DFT results

DFT (PBEsol) gives trigonal InCdBiBr$_6$ (P312, no. 149) a Θ$_D$ (elastic) of 106.9 K.
DFT (PBEsol) predicts that orthorhombic BiCuHfS$_4$ (Imma, no. 74) has a Θ$_D$ (elastic) of 268.8 K.